Calculated properties

- (110) MgMo₄Ir₅ surface (P4/mmm), 5.9 Å film: DFT (PBEsol) surface formation energy 3.23 J/m²
- (110) Cs₂KIrF₆ surface (Fm-3m), 9.6 Å film: BLYP surface formation energy 0.39 J/m²
- (010) W₄B₃ surface (C2/m), 7.7 Å film: DFT (PBEsol) surface formation energy 3.84 J/m²
- (11-20) SrAuAg₂ surface (R3m), 4.7 Å film: DFT-LDA surface formation energy 1.14 J/m²
- (010) Ag₂NiGaF₈ surface (Cmmm), 3.7 Å film: hybrid DFT (HSE06) (remark: doubtful: it includes the strain energy of another functional's geometry) surface formation energy 0.15 J/m²
- (100) ordered Ta₀.₅Nb₁.₅C surface (Pmn2₁), 6.1 Å film: DFT (r2SCAN) surface formation energy 3.36 J/m²
- (010) InAlPSb surface (Cc), 17.0 Å film: DFT-LDA (remark: doubtful: it includes the strain energy of another functional's geometry) surface formation energy 0.72 J/m²
- YbFe2Ge2 (I4/mmm), (100) surface, 7.7 Å film: SevenNet-l3i5 (machine-learned potential) surface formation energy 1.10 J/m²
- FePtCu (Imm2), (100) surface, 6.7 Å film: hybrid DFT (HSE06) (remark: doubtful: it includes the strain energy of another functional's geometry) surface formation energy 1.80 J/m²
- K2Na2HgAs2 (R-3m), (0001) surface, 9.4 Å film: DFT-LDA (remark: doubtful: it includes the strain energy of another functional's geometry) surface formation energy 0.17 J/m²
- (100) Li₂SrAsH surface (Cmcm), 8.4 Å film: r2SCAN+SOC (remark: doubtful: it includes the strain energy of another functional's geometry) surface formation energy 0.71 J/m²
- Ni5In3Sn2 (Cmcm), (110) surface, 7.9 Å film: DFT (PBEsol) surface formation energy 1.48 J/m²
- ScIn3GaN5 (R3m), (11-20) surface, 5.2 Å film: HISS (remark: doubtful: it includes the strain energy of another functional's geometry) surface formation energy 1.66 J/m²
- SrNbO3 (R-3c), (11-20) surface, 11.4 Å film: DFT (PBEsol) surface formation energy 1.39 J/m²
- (010) Sr₃Mg₂Au₃Sn surface (Amm2), 13.5 Å film: DFT (PBEsol) surface formation energy 0.84 J/m²
- (010) MgZrRh surface (Pnma), 9.4 Å film: hybrid DFT (HSE06) (remark: doubtful: it includes the strain energy of another functional's geometry) surface formation energy 1.40 J/m²
- (10-10) PdNi₃ surface (R-3m), 4.4 Å film: SOGGA (remark: doubtful: it includes the strain energy of another functional's geometry) surface formation energy 2.38 J/m²
- (110) CuInSn₂ surface (P4/mmm), 4.5 Å film: AM05 surface formation energy 0.55 J/m²
- CdAlSbSe (R3m), (11-20) surface, 6.5 Å film: DFT (PBEsol) surface formation energy 0.48 J/m²
- (110) LiNbIrAl surface (F-43m), 4.3 Å film: vdW-DF-C09 (remark: doubtful: it includes the strain energy of another functional's geometry) surface formation energy 2.52 J/m²
- (100) MnAg₃S₄ surface (I-42m), 11.2 Å film: DFT (r2SCAN) surface formation energy 0.42 J/m²
- Mg2Zn2Se3Te (Cm), (010) surface, 10.4 Å film: MS1 (remark: doubtful: it includes the strain energy of another functional's geometry) surface formation energy 0.39 J/m²
- (001) AgCu surface (Cmmm), 9.6 Å film: EAM (force field) surface formation energy 1.22 J/m²
- TiMoTaC3 (C2/m), (010) surface, 13.9 Å film: DFT (r2SCAN) surface formation energy 3.47 J/m²
- (100) MgZn₂Te₃ surface (I-4m2), 6.5 Å film: r2SCAN+D4 surface formation energy 0.44 J/m²
- (001) Ta₅Ru₆Pt surface (Immm), 12.7 Å film: r2SCAN+SOC (remark: doubtful: it includes the strain energy of another functional's geometry) surface formation energy 2.89 J/m²
- Fr4OCl2 (I4/mmm), (100) surface, 11.6 Å film: N12 (remark: doubtful: it includes the strain energy of another functional's geometry) surface formation energy 0.01 J/m²
- (111) Ir₃Rh surface (Pm-3m), 17.6 Å film: DFT (r2SCAN) surface formation energy 2.48 J/m²
- Li2BrI (Cm), (010) surface, 10.8 Å film: WC (remark: doubtful: it includes the strain energy of another functional's geometry) surface formation energy 0.15 J/m²
- (100) BaPt₄Si₄ surface (I4/m), 16.9 Å film: optPBE-vdW (remark: doubtful: it includes the strain energy of another functional's geometry) surface formation energy 1.25 J/m²
- (11-20) ordered K₀.₈Na₀.₂At surface (R-3m), 7.5 Å film: PET-MAD-S 1.6 (machine-learned potential) surface formation energy 0.18 J/m²
- Zr4CoPd (P4/mcc), (101) surface, 8.2 Å film: DFT-LDA (remark: doubtful: it includes the strain energy of another functional's geometry) surface formation energy 2.17 J/m²